First-principles data

InGaAsSb (space group Cm), (010) surface, 4.3 Å film by r2SCAN meta-GGA → E$_{vac}$ − E$_{CBM}$ 3.67 eV
monoclinic Zn$_{2}$CdMg$_{3}$Se$_{6}$ (space group Cm, no. 8), Cl$_\text{Se}$ center (site 2 of 6), 1 out of 18 by HSE06 hybrid DFT → theoretical widest gap in the density of states around E$_{F}$ 2.290 eV, theoretical HOMO-LUMO gap 0.000 eV
LiTl2GaF6 (space group P-3m1), neutral Tl vacancy, 30-atom cell by evGW@r²SCAN (remark: doubtful) → theoretical widest gap in the density of states around E$_{F}$ 4.237 eV
Lu2Cu2In (space group P4/mbm) by MACE-MPA-0 (machine-learned potential) → volume per atom 20.3 Å³ per atom
rhombohedral TiZr$_{3}$Hf$_{3}$N$_{8}$ (space group R$\bar{3}$m, no. 166), neutral C$_\text{i}$ center, 60 atoms per supercell by r2SCAN meta-GGA → DOS near E$_{F}$ (about ±0.4 eV) 0.197 states/eV per atom
rutile-type IrO$_{2}$, Na$_\text{Ir}$ center, 1 out of 8 by r2SCAN meta-GGA → cell length a 4.525 Å, cell length c 3.155 Å, average nearest-neighbor distance at the 6-coordinate dopant site 2.121 Å, atomic volume change ΔΩ/Ω$_{0}$ 1.443 %
trigonal TiZr$_{3}$As$_{4}$ (space group P3m1, no. 156), neutral Vac$_\text{Zr}$ center (site 2 of 3), 32 atoms per supercell by vdW-DF-cx → DOS near E$_{F}$ (about ±0.4 eV) 0.457 states/eV per atom
tetragonal InCd$_{2}$AgSe$_{4}$ (space group I$\bar{4}$2m, no. 121), Zn$_\text{Ag}$ center, 1 out of 4 by HSE06 hybrid DFT → ΔE$_{sub}$ 0.18 eV
tetragonal AlCo$_{4}$Ni$_{3}$ (space group P4/mmm, no. 123) by DFT (PBEsol) → magnetization M 0.95 μB per atom
hexagonal CuLaMg$_{4}$ (space group P$\bar{6}$2m, no. 189), neutral Vac$_\text{Mg}$ center (next to 2 Cu, 2 La and 8 Mg), 54 atoms per supercell, pure elements as reference by r2SCAN meta-GGA → ΔE$_{f}$ 1.24 eV
orthorhombic CdCuCsSe$_{2}$ (space group Cmme, no. 67), S$_\text{Se}$ center, 1 out of 12 by HSE06 hybrid DFT → theoretical widest gap in the density of states around E$_{F}$ 2.725 eV, theoretical HOMO-LUMO gap 2.725 eV
TaIr (space group P4/mmm), neutral H interstitial, 32-atom cell, Ta-rich by PET-MAD-S 1.6 (machine-learned potential) → ΔE$_{f}$ 0.23 eV
InAl3N2P2 (space group P3m1) by r2SCAN meta-GGA → volume per atom 16.1 Å³ per atom
rhombohedral CsIF$_{6}$ (space group R$\bar{3}$, no. 148) by DFT (PBEsol) → Voigt–Reuss–Hill shear modulus 5.51 GPa, Young's modulus E in the Hill approximation 13.65 GPa, C11 19.18 GPa, C12 4.32 GPa, C13 2.80 GPa
BaMg5Pt2 (space group Immm), (010) surface, 8.2 Å film by HSE12s (remark: doubtful) → DOS near E$_{F}$ (about ±0.2 eV) 0.444 states/eV per atom
Nb2IrRh (space group P4/mmm), Hf substituting for Nb, 1 in 16 by PET-OMat-S (machine-learned potential) → ΔE$_{sub}$ -0.74 eV